Compound  Symmetry  Case  Theory  Remark  Result  experimental value
SiO2  P-1  Si-site Pt (Pt_Si) (site 1 of 2), site fraction 1/12  PBEsol  -  substitution energy 10.34 eV  -
CsTbS2  R-3m  (11-20) surface, 8.1 Å film  HSE06  -  ionization energy 4.75 eV  -
Cu2ZnSiSe4  I-42m  neutral Zn antisite on the Si site (Zn_Si), supercell of 32 atoms  HSE06  -  computed widest gap near the Fermi level 1.165 eV; computed gap between filled and empty levels 0.000 eV; net spin moment of the cell 2 μB; largest spin moment on one atom 0.121 μB  undoped Cu2ZnSiSe4 (orthorhombic, wurtzite-derived, Pmn21): band gap = 2.2 eV
NiTeO2  R-3m  neutral Te-on-Ni antisite, 32-atom cell, from the pure elements  r²SCAN+rVV10  doubtful: it includes the strain energy of another functional's geometry  defect formation energy 0.91 eV  -